{"compound": "monoclinic Nb2FeCo", "space_group": "No. 8", "method": "r²SCAN", "net magnetic moment [μB per atom]": 0.28}
{"compound": "hexagonal Hf4Fe7Co", "space_group": "No. 189", "method": "r²SCAN", "net magnetic moment [μB per atom]": 1.22}
{"compound": "MnAl2VSe5", "space_group": "P3m1", "method": "r²SCAN", "net magnetic moment [μB per atom]": 0.00}
{"compound": "gamma′-Ni3Al", "space_group": "Pm-3m", "experiment": "saturation moment per atom = 0.0563 μB (magnetization measurement)", "method": "r²SCAN", "net magnetic moment [μB per atom]": 0.23}
{"compound": "NaNdF4", "space_group": "P3", "method": "r2SCAN0", "remark": "4f moments left out", "net magnetic moment [μB per atom]": 0.00}
{"compound": "rhombohedral CoAlCr2N4", "space_group": "No. 166", "method": "r²SCAN", "net magnetic moment [μB per atom]": 0.00}
{"compound": "AgAlO2", "space_group": "Fmmm", "method": "r²SCAN", "net magnetic moment [μB per atom]": 0.00}
{"compound": "trigonal ZnSc2GaZrN5", "space_group": "No. 156", "method": "r²SCAN", "net magnetic moment [μB per atom]": 0.00}